Computed values

According to G0W0@r2SCAN (with r2SCAN's spin-orbit coupling added), AgCd2GaSe2S2 [#8] has a calculated energy of the minimum direct gap above Eg in G₀W₀ with SO coupling of 0.00 eV.

According to G0W0@r2SCAN (with r2SCAN's spin-orbit coupling added), tetragonal AGS has a calculated energy of the minimum direct gap above Eg in G₀W₀ with SO coupling of 0.00 eV.

At the G0W0@r2SCAN (with r2SCAN's spin-orbit coupling added) level, Hf2TiO6 [#136] shows a calculated energy of the minimum direct gap above Eg in G₀W₀ with SO coupling of 0.02 eV.

At the G0W0@r2SCAN (with r2SCAN's spin-orbit coupling added) level, pyroxene-type BiGaO3 shows a calculated energy of the minimum direct gap above Eg in G₀W₀ with SO coupling of 0.08 eV.

According to G0W0@r2SCAN (with r2SCAN's spin-orbit coupling added), ordered CdTe0.75Se0.25 [#25] has a calculated energy of the minimum direct gap above Eg in G₀W₀ with SO coupling of 0.00 eV.

At the G0W0@r2SCAN (with r2SCAN's spin-orbit coupling added) level, defect chalcopyrite zinc gallium telluride shows a calculated energy of the minimum direct gap above Eg in G₀W₀ with SO coupling of 0.14 eV.

According to G0W0@r2SCAN (with r2SCAN's spin-orbit coupling added), orthorhombic BiSbSe3 [Pnma] has a calculated energy of the minimum direct gap above Eg in G₀W₀ with SO coupling of 0.06 eV.

According to G0W0@r2SCAN, calcite-type aluminium orthoborate has a calculated energy of the minimum direct gap above Eg in G₀W₀ with SO coupling of 0.13 eV.

At the G0W0@r2SCAN (with r2SCAN's spin-orbit coupling added) level, tritin tetraoxide [#14] shows a calculated energy of the minimum direct gap above Eg in G₀W₀ with SO coupling of 0.24 eV.

According to G0W0@r2SCAN (with r2SCAN's spin-orbit coupling added), InAsS4 [#82] has a calculated energy of the minimum direct gap above Eg in G₀W₀ with SO coupling of 0.25 eV.

At the G0W0@r2SCAN (with r2SCAN's spin-orbit coupling added) level, defect chalcopyrite zinc indium telluride shows a calculated energy of the minimum direct gap above Eg in G₀W₀ with SO coupling of 0.00 eV.

According to G0W0@r2SCAN (with r2SCAN's spin-orbit coupling added), HfSiO4 [I41/amd] has a calculated energy of the minimum direct gap above Eg in G₀W₀ with SO coupling of 0.38 eV.

According to G0W0@r2SCAN (with r2SCAN's spin-orbit coupling added), Ba2CrO5 [#12] has a calculated energy of the minimum direct gap above Eg in G₀W₀ with SO coupling of 0.01 eV.